DFT results

formula, case, functional, shortest tantalum bond at the most stable domain-wall position [angstrom], Bader charge of Ta at its most stable site at the domain wall [e], "smallest Ta bond length, lower-energy domain [angstrom]", Bader charge on Ta in the energetically favored domain [e]
"Ta on the Hf sublattice at the 180° domain boundary on (100) in polar orthorhombic HfO₂ (Pca2_1, No. 29)", "tetragonal distortion reversed and polar layers not offset, charge +1, defect at fractional (0, 0, 0) of the non-polar parent cell, areal density one defect per 51 Å² of wall", r2SCAN+rVV10, 1.90, 3.04, 1.92, 3.04